1. wurtzite AlN co-doped with Li (2.08% of cation sites) and Si (4.17% of cation sites), unstressed, disorder represented by a single Al45Si2LiN48 quasirandom cell: r²SCAN+rVV10 average Bader charge of Al 2.50 e, average Bader charge of Si 3.15 e, average Bader charge of Li 0.87 e, average Bader charge of N -2.49 e
2. Rh (rhodium) [Fm-3m, cubic], freestanding 1.35 nm (110) film, 10 monolayers, 300 K, transport along [1-10]: DFT (r2SCAN) (remark: not checked against measurements; magnetic here, unlike the bulk, perhaps spuriously; functionals differ widely on its moments) Sharvin conductance per unit width with EF shifted by -0.2 eV 28.5 G₀/nm, Sharvin conductance per unit width with EF shifted by -0.1 eV 27.6 G₀/nm, Sharvin conductance per unit width with EF shifted by +0.1 eV 25.0 G₀/nm, Sharvin conductance per unit width with EF shifted by +0.2 eV 25.2 G₀/nm